Calculated properties

Q: What does PBEsol give for the band of the O-H stretch of OH bonded to Hf (one mode per cell) at the reacting site before the step O-H* + ZnEt2 → O-ZnEt* + C2H6 on hydroxylated m-HfO$_{2}$($\bar{1}$11) surface (OH coverage: 2.3 nm⁻² terminal, 2.3 nm⁻² bridging) (computational cell 1.3 nm² in area) (remark: not checked against measurements)?
A: The infrared intensity (per cell, field normal to the surface) is 11 km/mol.

Task: estimate the transition-state theory on r2SCAN+rVV10 result for the reaction B-C + H2O → B-OH + H-C of one molecule with one B-C bond in amorphous SiBCN network in which 8% of the atoms are hydrogen (simulation cell Si$_{28}$B$_{24}$N$_{54}$C$_{8}$H$_{10}$) (at one 1.61 Å bond taken as typical, where the attacked boron bonds to 2 N and 1 C and the departing carbon to 1 B and 3 Si, making angles of 102°, 110° and 132° with the bond) (remark: not checked against measurements; the glass is a bond-switching model; other bonds change too; this glass's gap and easiest reactions may be those of defects; a higher saddle may lie on the way; no tunnelling or back reaction).
Answer: log10 of the rate constant in s⁻¹ (once the molecule is beside the bond, 400 °C) 0.2, log10 of the rate per bond in s⁻¹ (in equilibrium with the gas at 1 bar, 400 °C) -2.2, log10 of the rate constant in s⁻¹ (once the molecule is beside the bond, 900 °C) 4.8 and log10 of the rate per bond in s⁻¹ (in equilibrium with the gas at 1 bar, 900 °C) 0.6

Task: estimate the r2SCAN ΔSCF result for a Zr atom (bonded to 7 O at 2.05 to 2.29 Å; 3.6 Å into the amorphous ZrO2 from the electrode's outer plane) in a stack of amorphous ZrO2 between TiN(001) electrodes with 5.2 more O per nm² (remark: atoms' shifts narrowly missed their lab check; one small model of the interface; the oxide's binding energies are probably too high).
Answer: difference of the Zr 3d binding energy from that of gaseous ZrF4 (the solid's counted from the Fermi level, and the gas's from the vacuum level) -9.35 eV

Task: estimate the PBEsol ΔSCF on r2SCAN+rVV10 geometries result for a C atom (in C10H24MoN3; bonded to 3 H and N; one of 2 alike) of the adsorbed product of the step N-H* + Mo(NtBu)2(NMe2)2 → N-Mo(NtBu)2(NMe2)* + HNMe2 on (0001) face of beta-Si$_{3}$N$_{4}$ bearing 6.0 NH$_{2}$ and 6.0 NH species per square nanometre (surface coverage 0.67 nm⁻²) (remark: not checked against measurements; the product may have lower forms).
Answer: core-level C 1s binding-energy shift (relative to C bonded to 3 H and N in gaseous Mo(NtBu)2(NMe2)2) -1.04 eV